Q: What does transition-state theory on ωB97M-V//r2SCAN+rVV10 give for the reaction O-H* + Ru(EtCp)2 → O-Ru(EtCp)* + EtCpH (Ru(EtCp)2 = bis(ethylcyclopentadienyl)ruthenium) at a full inhibitor layer of (dimethylamino)trimethylsilane (bound by SiMe3(NMe2) + H* → SiC3H9* + C2H7N; 3.9 per nm²), less one molecule per cell, on amorphous Ta₂O₅ with 4.7 OH per 100 Å² of surface (1.27 nm² cell, gas at 10 Pa) (remark: not checked against measurements; crowded by its periodic images; one patch of a glass that a learned potential made; the slab has a lower form; with estimated vibrations)?
A: The log₁₀ of the net reaction rate per surface site (s⁻¹) at 150 °C, side reactions ignored is -25.7, the log₁₀ of the net reaction rate per surface site (s⁻¹) at 250 °C, side reactions ignored is -21.2 and the log₁₀ of the net reaction rate per surface site (s⁻¹) at 350 °C, side reactions ignored is -18.2.

Task: estimate the optB88-vdW//rev-vdW-DF2 result for the reaction Mo((CH3)3CNH)((CH3)3CN)(NH2)* + H* → Mo((CH3)3CN)(NH2)* + (CH3)3CNH2* on Mo/N-terminated β-Mo2N(001) (remark: the same calculation in rev-vdW-DF2 missed its lab check; the program warned about an electronic state; the saddle is only one stage's, and another may be higher; DFT didn't follow the whole path).
Answer: activation energy relative to the separately adsorbed reactants 1.97 eV